First-principles data

crystal & space group & functional & electron effective mass in the ab plane [m_0] & electron effective mass along [001] [m_0] \\
\hline
KLiSbBr6 & P312 & r2SCAN+rVV10 & 2.6 & 3.4 \\